{"compound": "triclinic Na₃LiO₂", "space_group": "P-1", "method": "LAK", "formation energy [eV per atom]": -1.51}
{"compound": "Ta4CN3", "space_group": "P63/mmc", "method": "r²SCAN", "formation energy [eV per atom]": -1.11}
{"compound": "orthorhombic Rb₅Al₄Si₄", "space_group": "Cmmm", "method": "PBEsol", "formation energy [eV per atom]": -0.05}
{"compound": "tetragonal CsScTe₂", "space_group": "I4/mcm", "method": "r²SCAN", "formation energy [eV per atom]": -1.38}
{"compound": "hexagonal Sc₂RuAl₃", "space_group": "P6₃/mmc", "method": "r²SCAN", "formation energy [eV per atom]": -0.70}
{"compound": "Fe5Pd7", "space_group": "C2/m", "method": "r²SCAN", "formation energy [eV per atom]": -0.11}
{"compound": "triclinic Pb₁₇BiTi₆O₃₆", "space_group": "P1", "method": "r2SCAN+rVV10", "formation energy [eV per atom]": -1.80}
{"compound": "Mg3CdS4", "space_group": "Pmn21", "method": "r2SCAN+rVV10", "formation energy [eV per atom]": -1.44}